Simulation summary

rhombohedral Cu2MgRh4S8 [#166], n-type conduction; r2SCAN with spin–orbit coupling (remark: The undoped crystal's own electrons and holes change the coefficient by 10 μV/K or more up to 10¹⁸ per cm³ at 300 K, up to 10¹⁹ at 600 K and up to 10²⁰ at 900 K, and the second set's often at heavier doping and lower temperature too. Those values hang on the gap, and on giving electrons and holes the same relaxation time. r2SCAN usually makes a gap too narrow. HSE06 gives these bands a gap of 0.98 eV); thermoelectric power at 600 K and a carrier density of 1e+18 cm⁻³: -221 μV K⁻¹; thermoelectric power at 600 K and a carrier density of 1e+19 cm⁻³: -270 μV K⁻¹; thermoelectric power at 600 K and a carrier density of 1e+20 cm⁻³: -230 μV K⁻¹; thermoelectric power at 600 K and a carrier density of 1e+21 cm⁻³: -78 μV K⁻¹
monoclinic Cu2SiS3 [Cc], electrons; r2SCAN with spin–orbit coupling; thermoelectric power at 600 K and a carrier density of 1e+18 cm⁻³: -556 μV K⁻¹; thermoelectric power at 600 K and a carrier density of 1e+19 cm⁻³: -367 μV K⁻¹; thermoelectric power at 600 K and a carrier density of 1e+20 cm⁻³: -224 μV K⁻¹; thermoelectric power at 600 K and a carrier density of 1e+21 cm⁻³: -122 μV K⁻¹
orthorhombic NiSiTi [#62], hole-type charge carriers; HSE06 with spin–orbit coupling; thermoelectric power at 600 K and a carrier density of 1e+18 cm⁻³: -16 μV K⁻¹; thermoelectric power at 600 K and a carrier density of 1e+19 cm⁻³: -15 μV K⁻¹; thermoelectric power at 600 K and a carrier density of 1e+20 cm⁻³: -4 μV K⁻¹; thermoelectric power at 600 K and a carrier density of 1e+21 cm⁻³: 64 μV K⁻¹
orthorhombic B2H8Sr [#60], hole-type charge carriers; HSE06 with spin–orbit coupling; thermoelectric power at 600 K and a carrier density of 1e+18 cm⁻³: 682 μV K⁻¹; thermoelectric power at 600 K and a carrier density of 1e+19 cm⁻³: 485 μV K⁻¹; thermoelectric power at 600 K and a carrier density of 1e+20 cm⁻³: 294 μV K⁻¹; thermoelectric power at 600 K and a carrier density of 1e+21 cm⁻³: 134 μV K⁻¹